Computed values

compound, space group, system, functional, remark, result
cubic Sr6TiO8, Fm-3m, -, SevenNet-l3i5+D3(BJ) (machine-learned potential), -, compression modulus 93 GPa
orthorhombic Fe2Pt3Al, Cmmm, -, EAM (force field), without LO-TO splitting, highest Γ-point phonon frequency 288 cm^-1
hexagonal MgIn2, P-62m, -, r2SCAN meta-GGA, -, lattice parameter a 5.713 Å; unit-cell parameter c 5.173 Å; density ρ 5.768 g/cc; average nearest-neighbor distance 3.203 Å; minimum distance between any two atoms 3.193 Å
monoclinic Sc2Fe3RuC2P2, Cm, -, DFT (PBEsol), -, ΔE_f -0.75 eV per atom
monoclinic ScCu4Ga3O8, P2/m, "neutral V(O) (site 2 of 4), 32-atom cell, from the pure elements", DFT (PBEsol), -, defect formation energy 4.64 eV
tetragonal BaGaAl, P4/nmm, "In(Ga), 1 in 8", HSE06 hybrid DFT, doubtful: it includes the strain energy of another functional's geometry, ΔE_sub 0.20 eV
orthorhombic ordered KLi2Sb0.5As0.5, Pmm2, -, MACE-MPA-0 (machine-learned potential), -, V/N 25.7 Å3/atom
Y2Rh3Au, R-3m, "Cd substituting for Au, 1 in 4", HSE06 hybrid DFT, -, ΔE_sub 0.62 eV
monoclinic ordered GaTe0.5S0.5, C2/m, "2D sheet, 2 layers", LDA (VWN), -, average electron effective mass 0.17 m0
cubic Mo3Cr, Pm-3n, "neutral V(Mo), 32-atom cell, Mo-rich", HSE06 hybrid DFT, doubtful: it includes the strain energy of another functional's geometry, defect formation energy 3.91 eV
tetragonal Cr2As, P4/nmm, -, PBEsol+DMFT, -, computed VBM–CBM gap 0.00 eV
tetragonal RaCdSbF, P4/nmm, "Se(Sb), 1 in 8", PET-MAD-S 1.6 (machine-learned potential), -, ΔE_sub -0.78 eV
In2Ga4As3Sb3, P31m, "(10-10) surface, 19.1 Å film", r²SCAN+SOC, doubtful: it includes the strain energy of another functional's geometry, γ_surf 0.49 J/m2
AgInSbS4, Imma, -, r²SCAN+D3(BJ), -, density of states within about 0.4 eV of the Fermi energy 0.301 states/eV per atom
MgMnRh2, P4/mmm, "neutral Rh-on-Mg antisite, 32-atom cell, from the pure elements", PET-OMat-S (machine-learned potential), -, defect formation energy 1.54 eV
CuSiF6, P-1, -, B3PW91, -, computed VBM–CBM gap 4.43 eV